First-principles data

Task: estimate the mBEEF result for full-Heusler YPd2Sb.
Answer: electronic DOS in a window of about ±0.2 eV centered on the Fermi energy 0.281 states/eV per atom and mean carrier speed at the Fermi energy 6.036 10⁵ m/s

Task: estimate the optB86b-vdW result for Hf4AlC2Se (P-6m2) (+0.75% biaxial strain in the (0001) plane).
Answer: electronic DOS in a window of about ±0.2 eV centered on the Fermi energy 0.197 states/eV per atom